First-principles data

* ScCo2Sn (Fm-3m), Ta substituting for Sc, 1 in 8: PBEsol mean density of states in a window of roughly ±0.4 eV centred on EF 0.515 states/eV per atom, spin polarization around the Fermi energy 26.51 %, cell spin magnetic moment 10.08 Bohr magnetons, maximum local spin moment 0.750 Bohr magnetons
* CdMg₄ZnO₆ (Cm), neutral Mg-site vacancy (VMg) (site 1 of 4), relative to the pure elements, supercell of 36 atoms: PBEsol E_form 8.48 eV
* AgInSe2 (R-3m), Sc substituting for Ag, 14.3% Sc: BEEF-vdW mean density of states in a window of roughly ±0.4 eV centred on EF 0.158 states/eV per atom
* CsYZnTe3 (Cmcm), Ca substituting for Y, 1 in 6: PBEsol substitutional energy 0.95 eV
* RhCoNiAl₃ (P4mm), (110) facet, thickness t = 6.2 Å: r2SCAN mean density of states in a window of roughly ±0.2 eV centred on EF 0.430 states/eV per atom, spin polarization around the Fermi energy 4.45 %, maximum local spin moment 0.851 Bohr magnetons
* CsFe₂Sb₂ (I4/mmm): PBEsol (remark: doubtful: the cells may differ in a second way, such as a distortion that only some of them made, so their differences needn't come from the stated change) magnetic moment per atom 0.74 μ_B/atom
* TiNbAu (P4/nmm), (001) facet, thickness t = 9.2 Å: LDA mean density of states in a window of roughly ±0.2 eV centred on EF 1.204 states/eV per atom
* CsB₃H₈ (Cmcm), neutral H-site vacancy (VH) (site 2 of 3), periodic cell with 72 atoms: PBEsol cell spin magnetic moment 1 Bohr magnetons, maximum local spin moment 0.103 Bohr magnetons
* Co₃GaC (Pm3̄m), substitutional Si on the C site (SiC), site fraction 1/7: r2SCAN mean density of states in a window of roughly ±0.4 eV centred on EF 0.848 states/eV per atom
* Mn₅PtNi₆ (Pmmm), neutral O interstitial (Oᵢ), periodic cell with 24 atoms: r2SCAN (remark: doubtful: it relaxed to a cell whose proportions differ from the given one's by over 8%) mean density of states in a window of roughly ±0.4 eV centred on EF 0.501 states/eV per atom, spin polarization around the Fermi energy -35.81 %, cell spin magnetic moment 47.74 Bohr magnetons, maximum local spin moment 3.748 Bohr magnetons
* Hf₂PdSi₂ (Immm), (100) facet, thickness t = 7.6 Å: r2SCAN+SOC (remark: doubtful: it includes the strain energy of another functional's geometry) surface energy γ 2.32 J/m2
* MgHg₄Se₃STe (C222₁): HSE06 (remark: doubtful: it includes the strain energy of another functional's geometry) formation energy referenced to the I4̄m2 phases of MgHg₄S₄Te and MgHg₄Se₄Te -8.930 meV per atom